Computed values

- orthorhombic C6H10N2O4 [Ibam]: HSE06+D3(BJ) min. optical phonon freq. at Γ (imag. as negative) 62.15 1/cm
- rorisite (CaClF) [P4/nmm]: PBEsol min. optical phonon freq. at Γ (imag. as negative) 139.4 1/cm
- Al4As3Sb [P-4m2]: PBEsol min. optical phonon freq. at Γ (imag. as negative) 62.14 1/cm
- monoclinic C4H7I2NS2 [Cc]: r2SCAN+D3(BJ) min. optical phonon freq. at Γ (imag. as negative) 31.70 1/cm